With hybrid DFT (HSE06), we obtain for a neutral Ag vacancy in RuAgCuO4 in Imma (28-atom cell) (remark: doubtful) a net μ_spin per cell of 8.999 Bohr magnetons and a largest atomic spin magnetic moment of 2.054 Bohr magnetons.